Relaxed structures from a DFT study of the reaction N-Zr(C5H5)(NH2)2* + NH3 → N-Zr(NH2)3* + CpH (co-reactant's ligand exchange; following N-H* + ZrCp(NMe2)3 → N-Zr(C5H5)(NMe2)2* + HNMe2 and then N-Zr(C5H5)(NMe2)2* + NH3 → N-Zr(C5H5)(NH2)(NMe2)* + HNMe2 and then N-Zr(C5H5)(NH2)(NMe2)* + NH3 → N-Zr(C5H5)(NH2)2* + HNMe2; the grafted Zr is bonded to one NH of the surface) on β-Si3N4(0001) with 6.0 NH2 and 6.0 NH per nm²

They can include metastable forms, forms that only their symmetry keeps from distorting, and reference structures, such as a clean host or a free molecule. Many lattices were held, and may come from another functional. Learned potentials proposed many of the starting structures, and made any amorphous part.

A slab (5 C, 56 H, 72 N, 45 Si and 1 Zr atoms), relaxed in r2SCAN+rVV10 with the first 60 atoms held:
179
Lattice="13.1581 0 0 -6.5791 11.3953 0 0 0 27.5" pbc="T T F"
H 10.907 0.976 6
H 6.859 1.361 6
H 1.971 1.461 6
H 4.328 4.775 6
H 0.28 5.159 6
H 8.55 5.26 6
H -2.251 8.573 6
H 6.859 8.958 6
H 1.971 9.058 6
H 4.546 1.866 6.36
H -0.657 2.727 6.36
H 9.268 3.005 6.359
H -2.033 5.664 6.36
H 5.922 6.525 6.36
H 2.69 6.803 6.359
H 4.546 9.463 6.36
H -0.657 10.323 6.36
H -3.89 10.602 6.359
N 8.772 0 7.197
Si 10.487 0.212 7.197
Si 7.731 1.378 7.197
Si 1.52 2.207 7.197
N -0.203 2.392 7.197
N 4.609 2.426 7.197
N 8.752 2.779 7.197
N 2.193 3.798 7.197
Si 3.908 4.011 7.197
Si 1.152 5.177 7.197
Si 8.099 6.006 7.197
N -1.97 6.225 7.197
N 6.376 6.19 7.197
N 2.173 6.577 7.197
N -4.386 7.597 7.197
Si -2.672 7.809 7.197
Si 7.731 8.975 7.197
Si 1.52 9.804 7.197
N -0.203 9.989 7.197
N 4.609 10.023 7.197
N -4.406 10.375 7.197
N 4.386 0 8.649
N 10.985 1.02 8.649
N 1.97 1.372 8.649
N 6.782 1.406 8.649
Si 5.059 1.591 8.649
Si -1.152 2.42 8.649
Si 9.251 3.586 8.649
N -2.193 3.798 8.649
N 4.406 4.818 8.649
N 0.203 5.205 8.649
N 8.549 5.171 8.649
Si -1.52 5.39 8.649
Si 5.427 6.218 8.649
Si 2.672 7.384 8.649
N 4.386 7.597 8.649
N -2.173 8.617 8.649
N 1.97 8.969 8.649
N 6.782 9.003 8.649
Si 5.059 9.188 8.649
Si -1.152 10.017 8.649
Si -3.908 11.183 8.649
Si 10.49 0.204 10.102
Si 7.739 1.388 10.101
Si 1.504 2.209 10.101
N -0.222 2.392 10.099
N 4.618 2.415 10.093
N 8.759 2.792 10.094
N 2.191 3.8 10.126
Si 3.911 3.999 10.099
Si 1.157 5.19 10.107
Si 8.086 6.005 10.102
N -1.963 6.208 10.096
N 6.361 6.192 10.094
N 2.183 6.59 10.093
N -4.385 7.594 10.131
Si -2.664 7.794 10.101
Si 7.741 8.985 10.099
Si 1.503 9.802 10.103
N -0.221 9.986 10.094
N 4.617 10.013 10.093
N -4.399 10.387 10.093
N 2.192 11.392 10.131
N 1.95 1.375 11.549
Si 5.08 9.188 11.547
N 4.382 0 11.642
N 10.982 1.005 11.557
N 6.795 1.415 11.552
Si 5.077 1.584 11.552
Si -1.161 2.406 11.566
Si 9.245 3.599 11.557
N 4.414 4.805 11.552
N 0.218 5.228 11.564
N 8.525 5.173 11.56
Si -1.5 5.384 11.559
Si 5.417 6.209 11.553
Si 2.669 7.401 11.551
N 4.389 7.602 11.649
N -2.175 8.598 11.555
N 1.945 8.969 11.561
N 6.797 9.011 11.553
Si -1.17 10.005 11.551
Si -3.915 11.201 11.553
N 10.965 3.797 11.656
N -0.155 2.393 12.95
N 4.58 2.451 12.936
N 8.742 2.725 12.938
N -2.041 6.247 12.936
N 6.409 6.218 12.946
N 2.212 6.503 12.936
N -0.167 10.014 12.928
N 4.583 10.068 12.926
N -4.409 10.327 12.937
Si 10.473 0.235 13.025
Si 7.716 1.358 13.019
Si 1.543 2.199 13.021
Si 3.895 4.012 13
Si 1.142 5.151 13.046
Si 8.107 6.007 13.02
Si -2.691 7.827 13.019
Si 7.722 8.967 13.016
Si 1.521 9.813 13.025
N 2.197 3.788 13.146
N 8.76 7.598 13.189
N 2.19 11.392 13.177
H 4.139 1.816 13.605
H 9.506 2.671 13.614
H -2.477 5.608 13.602
H 3.017 6.379 13.55
H 6.071 6.901 13.624
H -3.65 10.283 13.618
H -0.52 10.666 13.628
H -0.506 3.015 13.681
H 4.342 9.426 13.672
H -0.551 5.857 14.339
H 1.963 7.948 14.277
N 10.865 1.107 14.447
N 6.723 1.279 14.426
N 2.163 1.411 14.42
N 8.658 5.168 14.43
N -2.242 8.731 14.421
N 6.722 8.92 14.437
H 8.354 4.207 14.527
N 4.317 4.876 14.46
N 0.202 5.18 14.466
N 1.897 8.946 14.475
H 1.899 0.464 14.645
H 6.049 2.012 14.595
H 5.31 5.061 14.56
H -1.255 8.912 14.561
H 6.177 9.754 14.615
H 11.774 1.47 14.694
H 2.696 9.263 15.008
H 2.304 2.006 15.23
H 3.976 4.324 15.247
H 7.177 0.964 15.272
H 10.272 0.965 15.25
H 8.529 5.682 15.293
H -2.687 8.436 15.28
H 7.248 8.666 15.266
H 2.896 6.072 15.75
H -2.341 6.16 15.863
H 0.341 1.844 16.044
H 1.781 7.23 16.09
N -0.216 2.6 16.43
N 2.169 6.347 16.416
Zr 0.454 4.59 16.463
C -1.784 5.93 16.761
H -1.01 2.198 16.91
N 2.3 3.68 16.997
H -0.402 7.66 16.95
H 10.568 3.937 17.307
H 3.17 4.125 17.27
H 2.625 6.522 17.307
C -0.748 6.704 17.323
H 2.287 2.763 17.43
C -1.905 4.747 17.518
C -0.24 6.004 18.45
C -0.96 4.795 18.571
H 0.553 6.338 19.107
H -0.794 4.028 19.315

A slab (5 C, 56 H, 72 N, 45 Si and 1 Zr atoms), relaxed in r2SCAN+rVV10 with the first 60 atoms held:
179
Lattice="13.1581 0 0 -6.5791 11.3953 0 0 0 27.5" pbc="T T F"
H 10.907 0.976 6
H 6.859 1.361 6
H 1.971 1.461 6
H 4.328 4.775 6
H 0.28 5.159 6
H 8.55 5.26 6
H -2.251 8.573 6
H 6.859 8.958 6
H 1.971 9.058 6
H 4.546 1.866 6.36
H -0.657 2.727 6.36
H 9.268 3.005 6.359
H -2.033 5.664 6.36
H 5.922 6.525 6.36
H 2.69 6.803 6.359
H 4.546 9.463 6.36
H -0.657 10.323 6.36
H -3.89 10.602 6.359
N 8.772 0 7.197
Si 10.487 0.212 7.197
Si 7.731 1.378 7.197
Si 1.52 2.207 7.197
N -0.203 2.392 7.197
N 4.609 2.426 7.197
N 8.752 2.779 7.197
N 2.193 3.798 7.197
Si 3.908 4.011 7.197
Si 1.152 5.177 7.197
Si 8.099 6.006 7.197
N -1.97 6.225 7.197
N 6.376 6.19 7.197
N 2.173 6.577 7.197
N -4.386 7.597 7.197
Si -2.672 7.809 7.197
Si 7.731 8.975 7.197
Si 1.52 9.804 7.197
N -0.203 9.989 7.197
N 4.609 10.023 7.197
N -4.406 10.375 7.197
N 4.386 0 8.649
N 10.985 1.02 8.649
N 1.97 1.372 8.649
N 6.782 1.406 8.649
Si 5.059 1.591 8.649
Si -1.152 2.42 8.649
Si 9.251 3.586 8.649
N -2.193 3.798 8.649
N 4.406 4.818 8.649
N 0.203 5.205 8.649
N 8.549 5.171 8.649
Si -1.52 5.39 8.649
Si 5.427 6.218 8.649
Si 2.672 7.384 8.649
N 4.386 7.597 8.649
N -2.173 8.617 8.649
N 1.97 8.969 8.649
N 6.782 9.003 8.649
Si 5.059 9.188 8.649
Si -1.152 10.017 8.649
Si -3.908 11.183 8.649
Si 10.491 0.202 10.101
Si 7.739 1.388 10.1
Si 1.505 2.209 10.101
N -0.221 2.391 10.097
N 4.616 2.414 10.093
N 8.76 2.792 10.094
N 2.19 3.799 10.128
Si 3.91 3.999 10.099
Si 1.157 5.191 10.108
Si 8.085 6.006 10.101
N -1.961 6.209 10.097
N 6.361 6.192 10.094
N 2.181 6.592 10.095
N -4.385 7.596 10.131
Si -2.664 7.795 10.101
Si 7.74 8.986 10.1
Si 1.505 9.803 10.104
N -0.221 9.988 10.093
N 4.618 10.012 10.094
N -4.399 10.389 10.095
N 2.193 11.393 10.128
N 4.41 4.804 11.549
Si 5.079 9.185 11.549
Si -1.17 10.007 11.55
N 4.382 0.003 11.646
N 10.985 1.002 11.557
N 1.949 1.376 11.554
N 6.795 1.414 11.551
Si 5.078 1.588 11.551
Si -1.162 2.404 11.56
Si 9.245 3.599 11.556
N 0.219 5.224 11.568
N 8.531 5.174 11.557
Si -1.5 5.383 11.559
Si 5.414 6.207 11.553
Si 2.667 7.404 11.556
N 4.388 7.602 11.65
N -2.174 8.599 11.555
N 1.948 8.974 11.561
N 6.797 9.015 11.555
Si -3.915 11.202 11.555
N 10.965 3.795 11.656
N -0.153 2.401 12.943
N 4.584 2.463 12.933
N 8.743 2.724 12.937
N -2.037 6.246 12.938
N 6.418 6.217 12.935
N 2.197 6.518 12.937
N -0.169 10.012 12.926
N 4.581 10.063 12.932
N -4.404 10.324 12.941
Si 10.47 0.231 13.021
Si 7.717 1.356 13.017
Si 1.547 2.211 13.02
Si 3.902 4.029 13.013
Si 1.152 5.163 13.046
Si 8.11 6.008 13.016
Si -2.688 7.827 13.018
Si 7.722 8.963 13.016
Si 1.518 9.808 13.03
N 2.199 3.796 13.163
N 8.765 7.598 13.188
N 2.19 11.39 13.172
H 4.189 1.825 13.621
H 9.506 2.669 13.613
H -2.486 5.61 13.6
H 2.978 6.431 13.59
H 6.061 6.865 13.635
H -3.629 10.251 13.604
H -0.52 10.663 13.629
H -0.515 3.038 13.652
H 4.306 9.416 13.663
H -0.546 5.89 14.322
N 10.871 1.118 14.437
N 6.724 1.28 14.426
N 2.098 1.41 14.436
N 4.326 4.919 14.432
N 8.659 5.17 14.43
N -2.24 8.731 14.421
N 6.727 8.914 14.442
H 8.355 4.208 14.519
N 0.205 5.212 14.473
H 1.836 7.984 14.474
N 1.881 8.996 14.506
H 1.963 0.427 14.61
H 6.085 2.038 14.615
H 5.314 5.023 14.627
H -1.255 8.925 14.555
H 6.163 9.74 14.605
H 11.803 1.428 14.664
H 2.673 9.314 15.046
H 2.44 1.945 15.22
H 7.18 0.943 15.263
H 10.309 0.949 15.258
H 3.801 4.613 15.253
H 8.496 5.681 15.289
H -2.672 8.42 15.282
H 7.268 8.694 15.27
H 4.026 6.881 15.719
H 0.376 1.868 15.924
H -2.418 6.053 15.908
Zr 0.349 4.527 16.428
N -0.103 2.523 16.541
H 2.975 7.783 16.592
N 3.826 7.234 16.655
H -0.36 7.594 16.709
C -1.802 5.892 16.782
N 2.364 4.475 16.919
H 4.575 7.875 16.896
H -0.762 2.02 17.119
H 2.946 5.298 17.09
C -0.71 6.694 17.2
H 2.708 3.728 17.515
H 10.543 3.986 17.586
C -1.899 4.793 17.661
C -0.137 6.089 18.345
C -0.868 4.908 18.625
H 0.721 6.449 18.895
H -0.661 4.209 19.424

A slab (5 C, 56 H, 72 N, 45 Si and 1 Zr atoms), relaxed in r2SCAN+rVV10 with the first 60 atoms held:
179
Lattice="13.1581 0 0 -6.5791 11.3953 0 0 0 27.5" pbc="T T F"
H 10.907 0.976 6
H 6.859 1.361 6
H 1.971 1.461 6
H 4.328 4.775 6
H 0.28 5.159 6
H 8.55 5.26 6
H -2.251 8.573 6
H 6.859 8.958 6
H 1.971 9.058 6
H 4.546 1.866 6.36
H -0.657 2.727 6.36
H 9.268 3.005 6.359
H -2.033 5.664 6.36
H 5.922 6.525 6.36
H 2.69 6.803 6.359
H 4.546 9.463 6.36
H -0.657 10.323 6.36
H -3.89 10.602 6.359
N 8.772 0 7.197
Si 10.487 0.212 7.197
Si 7.731 1.378 7.197
Si 1.52 2.207 7.197
N -0.203 2.392 7.197
N 4.609 2.426 7.197
N 8.752 2.779 7.197
N 2.193 3.798 7.197
Si 3.908 4.011 7.197
Si 1.152 5.177 7.197
Si 8.099 6.006 7.197
N -1.97 6.225 7.197
N 6.376 6.19 7.197
N 2.173 6.577 7.197
N -4.386 7.597 7.197
Si -2.672 7.809 7.197
Si 7.731 8.975 7.197
Si 1.52 9.804 7.197
N -0.203 9.989 7.197
N 4.609 10.023 7.197
N -4.406 10.375 7.197
N 4.386 0 8.649
N 10.985 1.02 8.649
N 1.97 1.372 8.649
N 6.782 1.406 8.649
Si 5.059 1.591 8.649
Si -1.152 2.42 8.649
Si 9.251 3.586 8.649
N -2.193 3.798 8.649
N 4.406 4.818 8.649
N 0.203 5.205 8.649
N 8.549 5.171 8.649
Si -1.52 5.39 8.649
Si 5.427 6.218 8.649
Si 2.672 7.384 8.649
N 4.386 7.597 8.649
N -2.173 8.617 8.649
N 1.97 8.969 8.649
N 6.782 9.003 8.649
Si 5.059 9.188 8.649
Si -1.152 10.017 8.649
Si -3.908 11.183 8.649
Si 10.491 0.202 10.101
Si 7.739 1.388 10.1
Si 1.505 2.209 10.101
N -0.221 2.391 10.097
N 4.616 2.414 10.093
N 8.76 2.792 10.094
N 2.19 3.799 10.128
Si 3.91 3.999 10.1
Si 1.157 5.191 10.108
Si 8.085 6.006 10.101
N -1.962 6.209 10.097
N 6.361 6.192 10.094
N 2.182 6.592 10.095
N -4.386 7.596 10.132
Si -2.665 7.795 10.101
Si 7.74 8.986 10.1
Si 1.505 9.803 10.104
N -0.22 9.988 10.093
N 4.618 10.012 10.094
N -4.399 10.389 10.095
N 2.193 11.393 10.129
N 4.409 4.805 11.549
Si 5.079 9.185 11.549
Si -1.169 10.007 11.55
N 4.382 0.003 11.647
N 10.986 1.002 11.556
N 1.949 1.376 11.554
N 6.795 1.414 11.551
Si 5.078 1.589 11.552
Si -1.161 2.404 11.56
Si 9.245 3.599 11.556
N 0.219 5.224 11.567
N 8.532 5.175 11.557
Si -1.5 5.383 11.558
Si 5.414 6.207 11.553
Si 2.666 7.403 11.557
N -2.174 8.6 11.554
N 1.948 8.974 11.562
N 6.797 9.014 11.554
Si -3.915 11.202 11.555
N -2.193 3.795 11.656
N 4.388 7.601 11.651
N -0.153 2.401 12.942
N 4.584 2.465 12.933
N 8.742 2.725 12.937
N -2.037 6.246 12.938
N 6.419 6.216 12.935
N 2.195 6.519 12.939
N -0.168 10.011 12.927
N 4.582 10.064 12.932
N -4.404 10.324 12.941
Si 10.47 0.232 13.021
Si 7.717 1.356 13.017
Si 1.547 2.211 13.02
Si 3.901 4.03 13.014
Si 1.149 5.163 13.046
Si 8.111 6.008 13.016
Si -2.687 7.827 13.018
Si 7.722 8.963 13.016
Si 1.519 9.808 13.03
N 2.198 3.797 13.164
N 8.766 7.598 13.188
N 2.191 11.39 13.172
H 4.191 1.827 13.623
H 9.505 2.669 13.613
H -0.514 3.041 13.649
H -2.489 5.61 13.598
H 2.976 6.43 13.591
H 6.062 6.864 13.635
H -3.628 10.25 13.602
H -0.52 10.662 13.63
H 4.299 9.417 13.661
H -0.551 5.884 14.324
N 10.87 1.121 14.436
N 6.725 1.28 14.427
N 2.096 1.41 14.436
N 4.325 4.923 14.431
N 8.663 5.17 14.428
N -2.24 8.732 14.42
N 6.727 8.912 14.441
H 8.358 4.209 14.521
N 0.199 5.205 14.472
H 1.849 7.989 14.49
N 1.889 9.002 14.507
H 1.969 0.425 14.606
H 6.088 2.04 14.617
H 5.312 5.027 14.627
H -1.255 8.923 14.558
H 6.157 9.734 14.602
H 11.803 1.429 14.662
H 2.669 9.338 15.052
H 2.448 1.942 15.218
H 7.181 0.941 15.262
H 10.311 0.947 15.258
H 3.796 4.624 15.252
H 8.515 5.683 15.289
H -2.678 8.429 15.28
H 7.269 8.695 15.269
H 4.051 6.915 15.713
H 0.384 1.847 15.926
H -2.366 6.133 15.893
Zr 0.348 4.511 16.424
N -0.092 2.504 16.543
H 3.073 7.871 16.614
N 3.868 7.242 16.661
C -1.776 5.919 16.774
H -0.289 7.582 16.802
N 2.363 4.49 16.916
H 4.669 7.798 16.942
H -0.747 2.003 17.128
H 2.93 5.327 17.072
C -0.675 6.674 17.25
H 2.728 3.757 17.517
H 10.501 4.003 17.473
C -1.925 4.789 17.604
C -0.148 6.008 18.384
C -0.916 4.838 18.597
H 0.707 6.321 18.967
H -0.747 4.101 19.371

A slab (5 C, 56 H, 72 N, 45 Si and 1 Zr atoms), relaxed in r2SCAN+rVV10 with the first 60 atoms held:
179
Lattice="13.1581 0 0 -6.5791 11.3953 0 0 0 27.5" pbc="T T F"
H 10.907 0.976 6
H 6.859 1.361 6
H 1.971 1.461 6
H 4.328 4.775 6
H 0.28 5.159 6
H 8.55 5.26 6
H -2.251 8.573 6
H 6.859 8.958 6
H 1.971 9.058 6
H 4.546 1.866 6.36
H -0.657 2.727 6.36
H 9.268 3.005 6.359
H -2.033 5.664 6.36
H 5.922 6.525 6.36
H 2.69 6.803 6.359
H 4.546 9.463 6.36
H -0.657 10.323 6.36
H -3.89 10.602 6.359
N 8.772 0 7.197
Si 10.487 0.212 7.197
Si 7.731 1.378 7.197
Si 1.52 2.207 7.197
N -0.203 2.392 7.197
N 4.609 2.426 7.197
N 8.752 2.779 7.197
N 2.193 3.798 7.197
Si 3.908 4.011 7.197
Si 1.152 5.177 7.197
Si 8.099 6.006 7.197
N -1.97 6.225 7.197
N 6.376 6.19 7.197
N 2.173 6.577 7.197
N -4.386 7.597 7.197
Si -2.672 7.809 7.197
Si 7.731 8.975 7.197
Si 1.52 9.804 7.197
N -0.203 9.989 7.197
N 4.609 10.023 7.197
N -4.406 10.375 7.197
N 4.386 0 8.649
N 10.985 1.02 8.649
N 1.97 1.372 8.649
N 6.782 1.406 8.649
Si 5.059 1.591 8.649
Si -1.152 2.42 8.649
Si 9.251 3.586 8.649
N -2.193 3.798 8.649
N 4.406 4.818 8.649
N 0.203 5.205 8.649
N 8.549 5.171 8.649
Si -1.52 5.39 8.649
Si 5.427 6.218 8.649
Si 2.672 7.384 8.649
N 4.386 7.597 8.649
N -2.173 8.617 8.649
N 1.97 8.969 8.649
N 6.782 9.003 8.649
Si 5.059 9.188 8.649
Si -1.152 10.017 8.649
Si -3.908 11.183 8.649
N 8.772 0.001 10.136
Si 10.493 0.201 10.1
Si 7.736 1.39 10.103
Si 1.507 2.209 10.102
N -0.22 2.391 10.094
N 4.618 2.412 10.095
N 8.761 2.791 10.096
N 2.19 3.798 10.123
Si 3.911 3.998 10.102
Si 1.157 5.19 10.107
Si 8.083 6.008 10.1
N -1.966 6.211 10.093
N 6.36 6.191 10.095
N 2.179 6.592 10.093
N -4.386 7.597 10.136
Si -2.664 7.798 10.101
Si 7.738 8.988 10.101
Si 1.507 9.803 10.103
N -0.217 9.991 10.094
N 4.617 10.011 10.094
N -4.397 10.386 10.092
N 4.388 0.003 11.647
N 10.992 1.006 11.557
N 1.951 1.371 11.552
N 6.796 1.426 11.561
Si 5.072 1.594 11.563
Si -1.158 2.414 11.556
Si 9.248 3.602 11.553
N 4.411 4.795 11.552
N 0.215 5.227 11.56
N 8.529 5.173 11.557
Si -1.498 5.389 11.552
Si 5.407 6.2 11.554
Si 2.661 7.393 11.559
N 4.382 7.593 11.643
N -2.163 8.602 11.554
N 1.952 8.973 11.558
N 6.791 9.019 11.554
Si 5.071 9.176 11.551
Si -1.161 10.011 11.554
Si -3.91 11.199 11.551
N -2.194 3.802 11.655
N -0.157 2.427 12.937
N 4.564 2.459 12.946
N 8.76 2.726 12.942
N 6.415 6.219 12.935
N -2.051 6.254 12.926
N 2.173 6.524 12.941
N -0.154 10.032 12.938
N 4.553 10.037 12.933
N -4.396 10.312 12.928
Si 10.479 0.218 13.007
Si 7.723 1.364 13.023
Si 1.544 2.209 13.017
Si 3.89 4.033 13.027
Si 8.104 6.018 13.005
Si -2.695 7.837 13.012
Si 7.716 8.965 13.016
Si 1.539 9.806 13.021
N 2.189 3.797 13.149
Si 1.138 5.16 13.05
N 8.777 0.004 13.192
N 8.763 7.599 13.185
H 4.138 1.836 13.637
H 9.516 2.678 13.623
H -0.466 3.14 13.6
H -2.501 5.622 13.585
H 2.941 6.462 13.612
H 6.064 6.883 13.625
H 4.117 9.404 13.607
H -3.633 10.254 13.606
H -0.482 10.733 13.604
H -0.601 5.828 14.282
H 1.815 0.384 14.431
N 10.99 1.079 14.441
N 6.725 1.297 14.428
N 2.072 1.365 14.428
N 4.293 4.944 14.421
N 0.15 5.15 14.442
N 8.628 5.173 14.448
N -2.25 8.753 14.402
N 6.717 8.9 14.426
N 2.097 8.968 14.425
H 12.002 1.193 14.476
H 8.252 4.229 14.501
H 1.827 7.997 14.524
H -1.28 9.021 14.492
H 6.032 9.637 14.53
H 6.029 2.019 14.559
H 5.253 5.149 14.649
H 3.689 4.812 15.229
H 10.669 0.587 15.27
H 7.197 1.058 15.29
H 1.68 1.808 15.26
H 8.337 5.697 15.269
H -2.646 8.457 15.284
H 7.232 8.756 15.286
H 1.996 9.477 15.294
H 11.102 2.988 15.376
H 10.449 4.477 15.462
N -2.072 3.84 15.95
H -0.11 7.827 16.004
Zr 0.211 4.619 16.466
H 2.719 3.461 16.608
H -0.597 1.88 16.743
H 10.617 3.578 16.814
N 2.261 4.343 16.816
H -2.344 6.55 16.75
N 0.163 2.54 16.857
C -0.214 7.177 16.862
C -1.383 6.492 17.245
H 0.879 2.091 17.417
H 2.875 4.879 17.416
C 0.823 6.789 17.736
H 1.853 7.116 17.679
C -1.076 5.692 18.38
C 0.287 5.886 18.688
H -1.763 5.055 18.921
H 0.835 5.4 19.483

A slab (5 C, 56 H, 72 N, 45 Si and 1 Zr atoms), relaxed in r2SCAN+rVV10 with the first 60 atoms held:
179
Lattice="13.1581 0 0 -6.5791 11.3953 0 0 0 27.5" pbc="T T F"
H 10.907 0.976 6
H 6.859 1.361 6
H 1.971 1.461 6
H 4.328 4.775 6
H 0.28 5.159 6
H 8.55 5.26 6
H -2.251 8.573 6
H 6.859 8.958 6
H 1.971 9.058 6
H 4.546 1.866 6.36
H -0.657 2.727 6.36
H 9.268 3.005 6.359
H -2.033 5.664 6.36
H 5.922 6.525 6.36
H 2.69 6.803 6.359
H 4.546 9.463 6.36
H -0.657 10.323 6.36
H -3.89 10.602 6.359
N 8.772 0 7.197
Si 10.487 0.212 7.197
Si 7.731 1.378 7.197
Si 1.52 2.207 7.197
N -0.203 2.392 7.197
N 4.609 2.426 7.197
N 8.752 2.779 7.197
N 2.193 3.798 7.197
Si 3.908 4.011 7.197
Si 1.152 5.177 7.197
Si 8.099 6.006 7.197
N -1.97 6.225 7.197
N 6.376 6.19 7.197
N 2.173 6.577 7.197
N -4.386 7.597 7.197
Si -2.672 7.809 7.197
Si 7.731 8.975 7.197
Si 1.52 9.804 7.197
N -0.203 9.989 7.197
N 4.609 10.023 7.197
N -4.406 10.375 7.197
N 4.386 0 8.649
N 10.985 1.02 8.649
N 1.97 1.372 8.649
N 6.782 1.406 8.649
Si 5.059 1.591 8.649
Si -1.152 2.42 8.649
Si 9.251 3.586 8.649
N -2.193 3.798 8.649
N 4.406 4.818 8.649
N 0.203 5.205 8.649
N 8.549 5.171 8.649
Si -1.52 5.39 8.649
Si 5.427 6.218 8.649
Si 2.672 7.384 8.649
N 4.386 7.597 8.649
N -2.173 8.617 8.649
N 1.97 8.969 8.649
N 6.782 9.003 8.649
Si 5.059 9.188 8.649
Si -1.152 10.017 8.649
Si -3.908 11.183 8.649
N 8.774 0 10.131
Si 10.494 0.2 10.099
Si 7.739 1.39 10.1
Si 1.506 2.209 10.105
N -0.22 2.391 10.093
N 4.614 2.412 10.09
N 8.76 2.793 10.095
N 2.191 3.798 10.128
Si 3.912 4.001 10.107
Si 1.157 5.189 10.11
Si 8.082 6.008 10.101
N -1.962 6.211 10.096
N 6.359 6.191 10.094
N 2.181 6.591 10.094
N -4.387 7.598 10.133
Si -2.665 7.795 10.1
Si 7.738 8.991 10.103
Si 1.506 9.805 10.1
N -0.218 9.989 10.093
N 4.619 10.012 10.094
N -4.4 10.392 10.097
Si 5.074 1.584 11.544
Si -1.169 10.006 11.548
N 10.989 1.004 11.555
N 1.94 1.376 11.566
N 6.796 1.415 11.552
Si -1.164 2.414 11.551
Si 9.246 3.606 11.553
N -2.194 3.803 11.647
N 4.415 4.793 11.56
N 0.221 5.229 11.571
N 8.529 5.177 11.557
Si -1.496 5.389 11.558
Si 5.411 6.198 11.556
Si 2.672 7.4 11.552
N 4.39 7.597 11.639
N -2.165 8.596 11.555
N 1.952 8.976 11.555
N 6.796 9.031 11.559
Si 5.075 9.181 11.552
Si -3.917 11.205 11.56
N -2.197 11.394 11.64
N -0.16 2.44 12.931
N 4.567 2.449 12.914
N 8.758 2.723 12.934
N -2.038 6.243 12.942
N 6.422 6.237 12.932
N 2.187 6.532 12.933
N -0.166 10.03 12.931
N 4.543 10.04 12.932
Si 10.462 0.219 13.004
Si 7.717 1.37 13.017
Si 1.539 2.231 13.029
Si 3.911 4.023 13.049
Si 8.111 6.016 13.014
Si -2.686 7.825 13.016
Si 7.723 8.969 13.022
Si 1.525 9.809 13.01
N -4.395 10.328 12.952
Si 1.153 5.175 13.056
N 8.762 0.002 13.187
N 2.202 3.81 13.167
N -4.388 7.604 13.184
H 9.505 2.692 13.627
H -0.504 3.123 13.604
H -2.503 5.609 13.595
H 6.086 6.922 13.61
H 4.133 9.403 13.615
H -3.609 10.227 13.598
H -0.505 10.715 13.608
H 4.31 1.823 13.67
H 2.881 6.582 13.675
H -0.59 5.822 14.344
N 10.96 1.092 14.424
N 6.722 1.324 14.434
N 8.666 5.177 14.428
N -2.241 8.744 14.412
N 6.714 8.894 14.424
N 2.038 8.958 14.432
H 1.978 0.432 14.547
H 11.97 1.184 14.465
N 1.91 1.44 14.516
H 8.328 4.228 14.533
N 4.429 4.737 14.501
N 0.22 5.219 14.492
H 5.345 5.16 14.53
H 1.635 8.032 14.525
H -1.258 8.958 14.516
H 6.13 2.128 14.607
H 6.048 9.644 14.55
H 3.761 5.184 15.134
H 2.52 1.921 15.168
H 10.619 0.641 15.267
H 7.23 1.071 15.272
H 8.512 5.703 15.28
H -2.64 8.412 15.281
H 7.213 8.698 15.282
H 1.901 9.494 15.281
H 0.394 2.214 15.726
H -1.166 2.749 15.872
H -2.295 6.075 16.023
H 2.54 7.13 16.103
N -0.249 2.768 16.314
N 2.513 6.158 16.394
Zr 0.757 4.96 16.499
H -0.443 7.944 16.609
C -1.613 6.064 16.864
N 2.2 3.559 17.134
H 3.222 6.056 17.114
H -0.334 2.287 17.204
H 3.183 3.793 17.214
C -0.64 7.041 17.172
H 2.074 2.63 17.52
C -1.506 5.029 17.818
H -2.12 4.139 17.854
C 0.068 6.609 18.318
C -0.462 5.36 18.717
H 0.89 7.129 18.789
H -0.131 4.77 19.561
